Simulation summary

According to BEEF-vdW on rescaled rev-vdW-DF2 geometries, a single Ga_Si defect 4.4 Å beneath the Si-terminated t-MoSi<sub>2</sub>(112) surface (remark: the same calculation in rev-vdW-DF2 missed its lab check on pure metals) has a ΔE<sub>sub</sub> (Ga from GaH<sub>3</sub>(g) − 3/2 H<sub>2</sub>(g), Si to Si(s)) of -0.66 eV.
According to RPBE on rescaled rev-vdW-DF2 geometries, one germanium atom incorporated on the titanium sublattice of Al<sub>3</sub>Ti at 4.0 Å below the aluminum-terminated (110) face (structural relaxation displaces germanium from the site) (remark: the same calculation in rev-vdW-DF2 missed its lab check on pure metals) has an E<sub>sub</sub> (Ge replacing Ti, solid Ge and Ti as references) of 1.97 eV.
According to RPBE on rescaled rev-vdW-DF2 geometries, the Si/Ti-terminated (0001) face of Ti<sub>5</sub>Si<sub>3</sub> with one boron atom substituted at a top-layer silicon site (remark: the same calculation in rev-vdW-DF2 missed its lab check on pure metals) has a ΔE<sub>sub</sub> (B from BH<sub>3</sub>(g) − 3/2 H<sub>2</sub>(g), Si to Si(s)) of 0.41 eV and a ΔE<sub>seg</sub> (this site minus the equivalent site at 5.1 Å depth) of 0.01 eV.
According to rev-vdW-DF2, Cl in place of one Cu atom 2.1 Å below the Cu(111) surface (remark: this method missed its lab check on pure metals) has a Cl-for-Cu substitutional energy with μ(Cl) = E(HCl, gas) − ½E(H<sub>2</sub>, gas) and μ(Cu) = E(solid Cu) per atom of 2.02 eV and a ΔE<sub>seg</sub> (this site minus the equivalent site at 4.1 Å depth) of -0.16 eV.
At the BEEF-vdW on rescaled rev-vdW-DF2 geometries level, W in place of one Si atom 0.3 Å below the Si-terminated C49-TiSi2(021) surface (axes a < c < b) (remark: the same calculation in rev-vdW-DF2 missed its lab check on pure metals; the real surface would probably be partly covered by its own adatoms) shows an E<sub>sub</sub> (W replacing Si, solid W and Si as references) of 2.56 eV and a ΔE<sub>seg</sub> (this site minus the equivalent site at 5.1 Å depth) of 0.00 eV.
At the rev-vdW-DF2 level, the Si-terminated NbSi<sub>2</sub>(10-12) slab with Zn substituted at one Si site 1.9 Å below the surface (remark: this method missed its lab check on pure metals) shows an E<sub>sub</sub> (Zn replacing Si, solid Zn and Si as references) of 1.35 eV and a ΔE<sub>seg</sub> (this site minus the equivalent site at 4.1 Å depth) of 0.22 eV.
According to BEEF-vdW on rescaled rev-vdW-DF2 geometries, the RuAl(110) slab with one N atom substituted at the Al site 2.1 Å below its Al/Ru-terminated surface (structural relaxation displaces nitrogen from the site) (remark: the same calculation in rev-vdW-DF2 missed its lab check on pure metals; metastable, as a structure with a displaced host atom lies over 1 eV lower) has a ΔE<sub>sub</sub> (N from NH<sub>3</sub>(g) − 3/2 H<sub>2</sub>(g), Al to Al(s)) of 4.65 eV and a ΔE<sub>seg</sub> (this site minus the equivalent site at 4.2 Å depth) of -0.07 eV.
At the PBEsol on r²SCAN geometries level, Ge on Ta's site in amorphous Ru50Ta50 (mean over sites) (remark: not checked against measurements; a learned potential made the glass; only 2 sites gave a value) shows a substitution energy with bulk Ge and bulk Ta as reference states of 0.06 eV.
According to rev-vdW-DF2, the Al/Ni-terminated (110) face of NiAl with one ruthenium atom substituted at a top-layer aluminum site (remark: this method missed its lab check on pure metals) has an E<sub>sub</sub> (Ru replacing Al, solid Ru and Al as references) of 2.36 eV and a ΔE<sub>seg</sub> (this site minus the equivalent site at 4.2 Å depth) of 0.31 eV.
According to RPBE on rescaled rev-vdW-DF2 geometries, Cl in place of one Si atom in the top plane of the Ni/Si-terminated NiSi(010) surface (axes b < a < c, Cl relaxes off the site) (remark: the same calculation in rev-vdW-DF2 missed its lab check on pure metals) has a Cl-for-Si substitutional energy with μ(Cl) = E(HCl, gas) − ½E(H<sub>2</sub>, gas) and μ(Si) = E(solid Si) per atom of -0.33 eV and a ΔE<sub>seg</sub> (this site minus the equivalent site at 5.0 Å depth) of -3.90 eV.
At the rev-vdW-DF2 level, the Al/Ir-terminated (110) face of IrAl with one molybdenum atom substituted at a top-layer aluminum site (remark: this method missed its lab check on pure metals) shows an E<sub>sub</sub> (Mo replacing Al, solid Mo and Al as references) of 2.39 eV and a ΔE<sub>seg</sub> (this site minus the equivalent site at 4.4 Å depth) of -1.01 eV.
At the rev-vdW-DF2 level, As in place of one Mo atom 3.0 Å below the Mo(100) surface (remark: this method missed its lab check on pure metals) shows a ΔE<sub>sub</sub> (As from AsH<sub>3</sub>(g) − 3/2 H<sub>2</sub>(g), Mo to Mo(s)) of -0.60 eV and a ΔE<sub>seg</sub> (this site minus the equivalent site at 4.6 Å depth) of -0.52 eV.